DFT results

Within DFT-PBE, Cr2K3P3S12 in #14 (remark: it relaxed far from the starting structure) is found to have a ΔEf of -0.74 eV per atom.
Within RPBE, BiVO8Se2 in #14 (remark: it relaxed far from the starting structure) is found to have a ΔEf of -1.22 eV per atom.